Calculated properties

formula; space group; method; absorption cross section per particle volume (C_abs/V) for a small sphere immersed in water, 400 to 700 nm [μm²/μm³]; absorption cross section per particle volume (C_abs/V) for a small sphere immersed in water, 700 to 1350 nm [μm²/μm³]
CaYIn4O8; R3m, No. 160; r2SCAN; 5.3; 12